DFT results

DFT (r2SCAN) predicts that Sc₂Co₃Si₄ [Cmce] has a mean Bader basin volume V_Bader of Sc of 10.1 Å³, a mean Bader basin volume V_Bader of Co of 13.5 Å³ and a mean Bader basin volume V_Bader of Si of 14.5 Å³. DFT (r2SCAN) gives NiPd6Ga2 [Fmmm] a mean Bader basin volume V_Bader of Ni of 10.8 Å³, a mean Bader basin volume V_Bader of Pd of 15.9 Å³ and a mean Bader basin volume V_Bader of Ga of 10.9 Å³. r2SCAN+rVV10 predicts that KCdSnBr₅ [C2/c] has a mean Bader basin volume V_Bader of K of 23.6 Å³, a mean Bader basin volume V_Bader of Cd of 21.6 Å³, a mean Bader basin volume V_Bader of Sn of 23.8 Å³ and a mean Bader basin volume V_Bader of Br of 42.3 Å³. r2SCAN+rVV10 predicts that C₁₀H₂₄Cl₄CuN₄S₂ [P1̄] has a mean Bader basin volume V_Bader of N of 16.2 Å³, a mean Bader basin volume V_Bader of H of 5.4 Å³, a mean Bader basin volume V_Bader of Cu of 11.9 Å³, a mean Bader basin volume V_Bader of C of 7.8 Å³, a mean Bader basin volume V_Bader of S of 25.4 Å³ and a mean Bader basin volume V_Bader of Cl of 29.9 Å³. DFT (r2SCAN) gives Ag8SiSe6 [Pmn21] a mean Bader basin volume V_Bader of Ag of 20.2 Å³, a mean Bader basin volume V_Bader of Si of 8.3 Å³ and a mean Bader basin volume V_Bader of Se of 27.0 Å³. r2SCAN+rVV10 predicts that C₁₂H₁₄FeN₄O₆ [P1̄] has a mean Bader basin volume V_Bader of Fe of 9.2 Å³, a mean Bader basin volume V_Bader of C of 8.4 Å³, a mean Bader basin volume V_Bader of O of 16.3 Å³, a mean Bader basin volume V_Bader of N of 14.4 Å³ and a mean Bader basin volume V_Bader of H of 5.1 Å³. DFT (r2SCAN) gives Li3Pu2HfSe6 [C2/m] a mean Bader basin volume V_Bader of Li of 4.1 Å³, a mean Bader basin volume V_Bader of Pu of 21.8 Å³, a mean Bader basin volume V_Bader of Hf of 13.8 Å³ and a mean Bader basin volume V_Bader of Se of 35.0 Å³. DFT (r2SCAN) gives La₂Ni₃AlSi₄ [P4̄m2] a mean Bader basin volume V_Bader of La of 19.9 Å³, a mean Bader basin volume V_Bader of Ni of 15.0 Å³, a mean Bader basin volume V_Bader of Al of 7.6 Å³ and a mean Bader basin volume V_Bader of Si of 18.5 Å³.